With HSE06, we obtain for Fe on Al's site in wurtzite AlN (P63mc) (charge 0, spin 5/2, about C3v symmetry) a net spin on all the Al atoms of 0.12 electrons, a net spin on all the Fe atoms of 4.12 electrons and a net spin on all the N atoms of 0.76 electrons.
With LAK ΔSCF on r2SCAN geometries, we obtain for the O atom (of those within 4 Å) whose 1s level changes most at an O vacancy holding one H (charge -1; with two electrons trapped on metals) in amorphous Ga-Zn oxide (Ga:Zn = 1:5) (remark: not checked against measurements; a learned potential made the glass; without the cell's charged background, about 0.2 eV higher per unit of positive charge; some sites may ionize in a larger cell; some sites aren't minima in HSE06; most sites are probably less stable than at charge +1) a core-level O 1s binding-energy shift (relative to its element's mean in the defect-free film, mean over 25 sites) of -0.32 eV, a core-level O 1s binding-energy shift (relative to its element's mean in the defect-free film, lowest of 25 sites) of -1.20 eV, a core-level O 1s binding-energy shift (relative to its element's mean in the defect-free film, highest of 25 sites) of 0.93 eV, a core-level O 1s binding-energy shift (relative to its element's mean in the defect-free film, mean over the 3 sites where it's bonded to 1 Ga and 2 Zn) of -0.77 eV, a core-level O 1s binding-energy shift (relative to its element's mean in the defect-free film, mean over the 9 sites where it's bonded to 1 Ga and 3 Zn) of -0.06 eV and a core-level O 1s binding-energy shift (relative to its element's mean in the defect-free film, mean over the 7 sites where it's bonded to 4 Zn) of -0.51 eV.
With r2SCAN with HSE06 band edges, we obtain for Pd_In in InAl3As4 (P-43m) (ordered alloy, under the most favorable growth conditions for the defect, Δμ_Pd = -0.75 eV and Δμ_In = -0.64 eV relative to the elemental phases) (remark: an unsure finite-size correction; not checked against measurements) a formation energy with Fermi level at valence band top (charge -3) of 6.97 eV.
With DD-PBE0 on HSE06 geometries, we obtain for the Fe_Ga–B_Ga center in wurtzite gallium(III) nitride (P6_3mc) (charge 0, spin 5/2, about C1 symmetry, nucleus: Ga with 4 N at 1.94 to 1.95 Å, 3.17 Å from the atom with the most spin) a quadrupole coupling eQVzz/h of ⁶⁹Ga of 4.24 MHz and a net spin on the atom (in its Voronoi cell) of 0.010 electrons.
Calculations on the surface reaction CCHCC(O)CH2CH2CC_ads → CH2C(O)CCHC_ads + CH2CC_ads over Ir(100) with optB88-vdW//rev-vdW-DF2 (remark: not checked against measurements) yield a reaction energy (each species adsorbed separately) of -0.17 eV.
Calculations on the aqueous cleavage of the Si-Si bond of SiH3-SiH3 (a cluster model of silicon) by water (no further explicit waters, etchant at 1 mol/L, direct path with no adduct) with ωB97M-V/SMD//B3LYP-D4 (remark: this method missed its lab check) yield a Gibbs energy barrier at 25 °C (largest rise from the reactants or any minimum reached first) of 174.1 kJ/mol and a log10 of the Eyring rate per bond in s⁻¹ (25 °C, in pure water) of -17.7.
Calculations on cyclo[C(CH2)CHCHCHCH] on ZrSi2(021) with Si termination (cell axes ordered c < a < b) with rev-vdW-DF2 yield a shortest bond from adsorbate C to surface Si of 1.97 Å and a longest C-C bond length within the adsorbate of 1.50 Å.
Calculations on an O atom (neighbours Ga at 1.86 Å (which has 4 O), Ga at 1.99 Å (4 O), In at 2.09 Å (6 O)) in a-In-Ga-O (cation ratio In:Ga = 1:5) (no defects, quench #3, broadening = 1 eV, energy calibrated to expt. ZnO peak) with r2SCAN with a full core hole (remark: not checked against measurements; a learned potential made the glass) yield a peak cross-section of the O K-edge absorption (1st of 3 peaks) of 1.02 Mb, a peak cross-section of the O K-edge absorption (2nd of 3 peaks) of 0.79 Mb and a peak cross-section of the O K-edge absorption (3rd of 3 peaks) of 0.69 Mb.
With r2SCAN, we obtain for P42/nmc tetragonal ZrO2, La on 6.25% of cation sites, compensating O vacancies on 1.56% of O sites (epitaxial constraint: polar phase (111), biaxial strain 0%, orientation of lowest energy for this phase, 1 SQS, Zr30La2O63) (remark: the same calculation in r2SCAN+rVV10 missed its lab check) an energy relative to the polar Pca21 film of 4.5 meV per formula unit.
With DLPNO-CCSD(T)/CBS//B3LYP-D4 plus ωB97M-V/SMD solvation, we obtain for Si–Si bond cleavage in the silicon cluster model SiH3-SiH3 by OH⁻ in aqueous solution (6 additional explicit H₂O, etchant at 1 mol L⁻¹, associative reaction path) (remark: this method missed its lab check; the change with temperature is unreliable) a log10 of the Eyring rate per bond in s⁻¹ (80 °C, 1 mol/L of etchant) of 3.6.
Calculations on the ligand transfer F* + SiF2Cl2 → Cl* + SiF3Cl, which hands Cl to a top La atom (originally bonded to 9 F) on LaF3(0001) (1.33 nm² cell) with transition-state theory on r2SCAN+rVV10 (remark: this method missed its lab check on barriers; a higher saddle may lie on the way; other bonds change too; the saddle covers only a later part of the step) yield a log10 of the rate of crossing the barrier in s⁻¹ (from the gas at 1 Torr, per free site, 150 °C) of 4.6, a log10 of the rate of crossing the barrier in s⁻¹ (from the gas at 1 Torr, per free site, 250 °C) of 3.8, a log10 of the rate of crossing the barrier in s⁻¹ (from the gas at 1 Torr, per free site, 350 °C) of 3.2, a log10 of the rate constant of crossing the barrier in s⁻¹ (from the adsorbed state, 150 °C) of 7.1, a log10 of the rate constant of crossing the barrier in s⁻¹ (from the adsorbed state, 250 °C) of 8.2 and a log10 of the rate constant of crossing the barrier in s⁻¹ (from the adsorbed state, 350 °C) of 8.9.
Calculations on the Ge_Y–Ge_Y center in bixbyite yttria (charge +1, spin 1/2, on the Y site with 6 O at a mean 2.28 Å and the Y site with 6 O at a mean 2.28 Å, about C1 symmetry, nucleus: O with 1 Ge at 1.89 Å and 3 Y at 2.37 to 2.47 Å, 1.89 Å from the atom with the most spin) with PBEsol on HSE06 geometries (remark: this charge is never the stable one) yield an isotropic ¹⁷O hyperfine coupling a of -59.1 MHz, an axial ¹⁷O hyperfine coupling b (A∥ = a + 2b) of -15.5 MHz, a quadrupole coupling eQVzz/h of ¹⁷O of -4.73 MHz and a net spin on the atom (in its Voronoi cell) of 0.105 electrons.
With r2SCAN ΔSCF on r2SCAN+rVV10 geometries, we obtain for a C atom (in C8H20N2Si; bonded to 2 H, N and C; C-N 1.50 Å, C-C 1.52 Å; one of 2 alike) of reacted SiH2(NEt2)2 (split into C8H20N2Si (on O and Ru) and 2 × H (on Ru)) on (2×2)-O/Ru(0001) (0.25 ML, hcp hollow) (adsorbate coverage of 0.57 per nm²) (remark: not checked against measurements; other products may be lower) a core-level C 1s binding-energy shift (relative to C bonded to 2 H, N and C in gaseous SiH2(NEt2)2, after adding the adsorbate-free surface's work function) of -0.55 eV, an initial-state part of the C 1s shift (relative to C bonded to 2 H, N and C in gaseous SiH2(NEt2)2, after adding the adsorbate-free surface's work function) of 1.41 eV and a final-state (screening) part of the C 1s shift (relative to C bonded to 2 H, N and C in gaseous SiH2(NEt2)2, after adding the adsorbate-free surface's work function) of -1.96 eV.
With RPBE on rescaled r2SCAN geometries, we obtain for a freestanding 1.22-nm-thick (100)-oriented thin film of PtAl (P2_13) (10 atomic planes, top and bottom Al/Pt-terminated and truncated 0.92 Å above the next Al/Pt plane, ordered N adatoms on the top face at a coverage of 4.2 nm⁻², 300 K, in-plane transport along the better-conducting <100> axis) (remark: not checked against measurements) a ballistic conductance per width of 3.81 G₀/nm, a ballistic conductance per cross-sectional area of 0.239 ×10¹⁵ S/m², a ratio to the bulk's ballistic conductance per area of 1.03, a ratio to the bulk's conductivity (at the same constant relaxation time) of 0.860 and a ratio to the clean film's ballistic conductance (along the same crystal direction) of 0.730.
With r2SCAN, we obtain for an extra Rh atom in amorphous CaMgSi2O6 (charge 0, mean over cells) (remark: not checked against measurements; a learned potential made the glass; a lower path may be missing) a barrier to migrate 10 Å from its lowest site of 1.96 eV.
Calculations on an ordered monolayer of the sulfonic acid C8H18O3S (R-SO3H → RSO3* + ½ H2, R = octyl) on clean Pt(111) (molecular coverage 5 nm⁻², 1 per periodic cell) with rev-vdW-DF2 (remark: this kind of calculation missed its lab check; such tilts were far too large; includes a rearrangement of the surface) yield a tilt of the tails from the surface normal of 33 degrees.
With HSE06 on r2SCAN geometries, we obtain for a Ga atom (neighbours O at 1.83, 1.84 and 1.91 Å; H at 1.57 Å; nearest metal Ga at 2.98 Å; 1.57 Å from the defect) at an O vacancy with one H 3.5 Å away (charge -1; as H on metal; the missing O was bonded to 2 In and 1 Ga; the metals nearest to the vacant site are In at 1.7 Å, In at 1.8 Å, In at 2.1 Å, In at 3.0 Å and In at 3.6 Å) in amorphous phase of In-Ga-Zn-O with 4:1:1 cation stoichiometry (remark: such values missed their lab check; a learned potential made the glass; it may ionize in a larger cell; metals trap two of the electrons, and in HSE06 such forms are almost never as stable as charge +1) a quadrupole coupling C_Q of ⁷¹Ga of 19.2 MHz and a field-gradient asymmetry η of 0.79.
Calculations on the intermediate in the aqueous oxidation of the Si-Si bond of SiH(OSiH3)(SiH3)-SiH3 (a cluster model of silicon's native oxide) by H2SO5 (3 further explicit waters, etchant at 1 mol/L, its parts already together, multistep oxidation; at this point: adduct) with ωB97M-V/SMD//B3LYP-D4 yield a Si-Si Wiberg bond order (bond to the leaving group) of 0.92, an intrinsic atomic orbital charge on the central Si of 0.71 e and an intrinsic atomic orbital charge on the leaving Si of 0.37 e.
With LAK on r2SCAN geometries, we obtain for an O atom (bonded to 1 In, 1 Ga and 1 Zn; 2.66 Å from the defect) at interstitial H (charge -1; as H on metal; nearest metals Ga at 1.6 Å, In at 2.2 Å, Zn at 2.6 Å, Zn at 2.7 Å and Ga at 3.6 Å) in amorphous phase of In-Ga-Zn-O with 1:1:2 cation stoichiometry (remark: such values missed their lab check; a learned potential made the glass; usually not the lowest form at this charge; includes a lasting rearrangement of the glass) a quadrupole coupling C_Q of ¹⁷O of 3.90 MHz.
Calculations on conversion of surface-bound cyclo[CCCH2CHCHCHCHCH] to cyclo[CCCH2CHCCHCHCH] by O adatoms, with OH* as co-product, on Rh(100) with harmonic transition-state theory on r2SCAN+rVV10//rev-vdW-DF2 (remark: the same calculation in rev-vdW-DF2 missed its lab check on barriers) yield a log10 of the forward rate constant in s⁻¹ (200 °C, per site at unit coverages) of -1.1, a log10 of the forward rate constant in s⁻¹ (300 °C, per site at unit coverages) of 1.4, a log10 of the forward rate constant in s⁻¹ (400 °C, per site at unit coverages) of 3.1 and a log10 of the backward rate constant in s⁻¹ (300 °C, per site at unit coverages) of 1.4.
Calculations on S on O's site next to interstitial F in alpha-quartz SiO2 (P3221) (charge 0, spin 1/2, about C1 symmetry) with DD-PBE0 on HSE06 geometries yield a net spin on all the F atoms of 0.00 electrons, a net spin on all the O atoms of 0.14 electrons, a net spin on all the S atoms of 0.85 electrons and a net spin on all the Si atoms of 0.01 electrons.
With optB88-vdW//rev-vdW-DF2, we obtain for N(CH3)2 adsorbed on Al-terminated γ-TiAl(110) precovered with 17.5 Al per nm² (1.37 nm² cell) (remark: the same calculation in rev-vdW-DF2 missed its lab check on clean surfaces) a formation energy (against CH4(g), NH3(g) and H2(g)) of 0.39 eV and a change in adsorption energy from the clean surface (positive if weaker) of -0.42 eV.
With r2SCAN, we obtain for Cr_i in trinickel silicide (Pm-3m) (remark: not checked against measurements; it pushes an atom of Ni off its site) a solution energy (against bulk Cr) of 4.23 eV.
Calculations on the band of the rock of CH3 bonded to Al (the lower in wavenumber of 2 such; one mode per cell) at the reacting site after the step AlMe3 → AlMe2* + Me* on clean Mo(110) (1.1 nm² supercell) with PBEsol (remark: such values missed their lab check in r2SCAN+rVV10; the product may have lower forms) yield a harmonic wavenumber of 590 cm-1.
With HSE06, we obtain for a Ga atom (bonded to 3 N at 1.91 to 1.94 Å and 1 Cl at 2.19 Å; bonded to the added Cl; 1.1 Å into the GaN from the interface at the Ga face (0001) of GaN) at a Ga dangling bond (backed by three N) with added Cl (charge 0; 0.1 Å into the GaN from the interface at the Ga face (0001) of GaN) in a stack of (0001) GaN capped with Al2SiO5 (remark: one small model of the interface; includes a wider rearrangement of the stack) an intrinsic-atomic-orbital (IAO) charge of Ga (ground state) of 0.81 e.
With ωB97M-V/SMD//B3LYP-D4, we obtain for the reaction of the HF2⁻ anion with Si(OSiH3)F2–OSiH3 (model compound for SiO2) that cleaves the Si–O linkage in water (6 additional explicit H₂O, etchant at 1 mol L⁻¹, associative reaction path) (remark: this method missed its lab check) a gas-phase electronic part of the Gibbs energy barrier at 25 °C of 4.5 kJ/mol, a continuum solvation part of the Gibbs energy barrier at 25 °C of -36.9 kJ/mol, a zero-point part of the Gibbs energy barrier at 25 °C of 3.8 kJ/mol, a thermal enthalpy part of the Gibbs energy barrier at 25 °C of -0.5 kJ/mol and an entropic (-TΔS) part of the Gibbs energy barrier at 25 °C of 60.0 kJ/mol.
Calculations on the V_Ga–Te_As center in cubic gallium(III) arsenide (charge -2, atom: Te with 3 Ga at 2.63 Å, part of the defect) with PBEsol ΔSCF on r2SCAN geometries (remark: such values missed their lab check, which had only other elements; one k-point can split like atoms by about 0.3 eV) yield a core-level Te 3d binding-energy shift (relative to Te on As's site at charge +1) of -1.07 eV.
Calculations on a Zn atom (bonded to 4 O; 3.93 Å from the defect) at an O vacancy holding one H (charge -1; as H on metal; the missing O was bonded to 2 In and 2 Zn; nearest metals In at 2.0 Å, Zn at 2.0 Å, In at 2.1 Å, Zn at 2.3 Å and Ga at 3.4 Å) in amorphous phase of In-Ga-Zn-O with 2:1:2 cation stoichiometry with r2SCAN (remark: such values missed their lab check; a learned potential made the glass; it may ionize in a larger cell; metals trap two of the electrons, and in HSE06 such forms are almost never as stable as charge +1) yield a quadrupole coupling C_Q of ⁶⁷Zn of -16.0 MHz and a field-gradient asymmetry η of 0.66.
Calculations on the V_N–Mg_B center in h-boron nitride (at the measured lattice, charge -1, spin 1/2, about Cs symmetry, nucleus: B with 2 N at 1.46 to 1.55 Å, with the most spin, mean of 2 alike) with r2SCAN on HSE06 geometries (remark: in a test radical the isotropic part was over 25% off the all-electron value) yield an isotropic ¹¹B hyperfine coupling a of 34.4 MHz and an axial ¹¹B hyperfine coupling b (A∥ = a + 2b) of 18.1 MHz.
Calculations on non-polar orthorhombic (Pbcn) HfO2 with Mg on 3.12% of the cation sites, compensating vacancies on 1.56% of the O sites and uncompensated vacancies on 1.56% of the O sites (stress-free, one quasi-random Hf31MgO62 cell) with HSE06 on r2SCAN+rVV10 geometries (remark: not checked against measurements) yield an energy relative to the polar Pca21 phase of 23.6 meV per formula unit.
Calculations on an O atom (bonded to H and C; donating an H bond to F) of intact adsorbed HCOOH on amorphous HfO2 with 6.7 F per nm² (coverage 0.84 per nm²) with r2SCAN on r2SCAN+rVV10 geometries (remark: one small patch, and a learned potential made the glass; the surface is metastable, as it has a lower form; at best metastable, as a reacted form is lower; a bond of the surface opens) yield a Bader charge of O (ground state) of -1.21 e.
Calculations on an O atom (bonded to 2 In and 1 Zn; 3.01 Å from the defect) at an O vacancy (charge +2; the missing O was bonded to 3 In; nearest metals In at 2.4 Å, In at 2.5 Å, In at 3.0 Å, Zn at 3.1 Å and In at 3.2 Å) in amorphous phase of In-Ga-Zn-O with 3:1:1 cation stoichiometry with r2SCAN (remark: not checked against measurements; a learned potential made the glass; without the cell's charged background, about 0.2 eV higher per unit of positive charge; with the core hole its sign may differ) yield an initial-state O 1s binding-energy shift (relative to its element's mean in the defect-free film) of 0.26 eV and an initial-state O 1s binding-energy shift (relative to the same atom without the defect) of 0.21 eV.